First-principles data

pristine copper (111) substrate, surface Cu atom (bonded to 9 Cu, and to Br of the adsorbate; level with the adsorbate-free surface's top heavy atom; one of 3 alike) beside reacted BrF3 (split into Br (on Cu) and 3 × F (on Cu)), surface coverage 1.14 nm⁻² by r2SCAN on r2SCAN+rVV10 geometries (remark: other products may be lower) → ground-state QTAIM charge of Cu 0.11 e, QTAIM charge of Cu in the presence of the core hole, including the hole's charge 0.61 e, max–min spread in initial-state Cu 2p3/2 chemical shifts among like atoms 0.06 eV